formula, space group, functional, remark, highest phonon wavenumber at q = 0 (without LO–TO splitting) [cm-1]
ScY2LaO6, "Cm, no. 8", PBEsol, without LO-TO splitting, 594